1. ordered NbS1.5Se0.5, nanosheet: HSE06 calculated band-gap energy 0.00 eV
2. trigonal ClMn2N (#156): LDA calculated band-gap energy 0.00 eV
3. ordered In0.5Ga0.5Se, nanosheet, +1.5% in-plane biaxial strain: r²SCAN calculated band-gap energy 1.63 eV
4. rhombohedral N5NbTi4 (#166): LDA calculated band-gap energy 0.00 eV
5. monoclinic GaInO3 (#12), at 8 GPa: PBE calculated band-gap energy 1.68 eV [measured: GaInO3 (β-Ga2O3 type, C2/m) at ambient pressure: band gap = 3.3 eV (approximate)]
6. orthorhombic GaIn2Sb3 (#44), uniaxially strained by -0.8% along [010]: PBEsol calculated band-gap energy 0.00 eV
7. cubic LuNaO8Pd6 (#200): PBEsol calculated band-gap energy 0.00 eV
8. TiNb2TaC4 (P2/m), +3.6% uniaxial strain along [010], other dimensions held: r²SCAN calculated band-gap energy 0.00 eV
9. CaF2-type cobalt disilicide, at 3 GPa: PW91 calculated band-gap energy 0.00 eV
10. Ge2SiN4 (Cc): PBE+D3(BJ) calculated band-gap energy 2.62 eV
11. ScF3 (R-3c): r²SCAN calculated band-gap energy 7.00 eV
12. orthorhombic ordered MoS0.5Te1.5 (#44), biaxially strained by -0.5% in the (010) plane: HSE06 calculated band-gap energy 1.05 eV